Calculated properties

LDA predicts that an O-for-S substitution (OS) in hexagonal PbS2Ta in P63/mmc (25% O doping) has a near-Fermi-level density of states (DOS, window half-width ≈ 0.4 eV) of 0.291 states/eV per atom.
PBE gives CdSnHg2Te2S2 in P4/mmm a near-Fermi-level density of states (DOS, window half-width ≈ 0.4 eV) of 0.269 states/eV per atom.
LDA predicts that a Sb-for-W substitution (SbW) in hexagonal TaTe4W in P-6m2 (1 out of 4) (remark: doubtful) has a near-Fermi-level density of states (DOS, window half-width ≈ 0.4 eV) of 0.633 states/eV per atom.
PBE predicts that trigonal PtSe4Sn in P-3m1 has a near-Fermi-level density of states (DOS, window half-width ≈ 0.4 eV) of 0.218 states/eV per atom.